Within DFT-HSE06, tetragonal Mg₂La₂Sb₂P in I4/mmm is found to have a bulk modulus of 58 GPa. Within MACE-MPA-0 (machine-learned potential), MnPt5Zn4 in P4/mmm is found to have a bulk modulus of 178 GPa. tetragonal Mn₂CrIr₂CuGa₂ in P4̄m2 was studied in MACE-MPA-0 (machine-learned potential), where its bulk modulus equals 169 GPa. monoclinic ordered La₂Os₂Al₀.₅Ga₀.₅ in C2 was studied in PET-OMat-S (machine-learned potential), where its bulk modulus equals 91 GPa. Cd2SeTe in P3m1 was studied in DFT (LDA), where its bulk modulus equals 49 GPa. tetragonal Ag₈Al in I4/mmm was studied in GFN1-xTB (tight binding), where its bulk modulus equals 101 GPa. Within MACE-MPA-0 (machine-learned potential), triclinic Lu₃CuO₆ in P1̄ is found to have a bulk modulus of 156 GPa. Within PET-OMAD-S (machine-learned potential), tetragonal Hg₂GeSe₄ in I4̄2m is found to have a bulk modulus of 27 GPa. Within DFT-PBEsol, monoclinic ordered LiGaS₁.₅Te₀.₅ in C2 is found to have a bulk modulus of 41 GPa. Within DFT-PBEsol, tetragonal CsAgO in I4/mmm (same cell size and shape as CsAuO) is found to have a bulk modulus of 25 GPa. Within DFT-PBEsol, tetragonal RhPdP in P4/nmm is found to have a bulk modulus of 200 GPa. B4N3P in Amm2 was studied in PET-OMAD-S (machine-learned potential), where its bulk modulus equals 275 GPa. tetragonal Ir₄Zn₃Si in I4/mmm was studied in DFT-PBEsol, where its bulk modulus equals 253 GPa. hexagonal InCuSc₂O₄ in P6̄m2 was studied in DFT-PBEsol, where its bulk modulus equals 134 GPa. Within DFT-r2SCAN, tetragonal MgAuZn₂Ge in I4mm is found to have a bulk modulus of 82 GPa. Within DFT-HSE06, tetragonal Ba₂ZrO₄ in I4/mmm (same cell size and shape as Ba₂AlO₄) is found to have a bulk modulus of 218 GPa.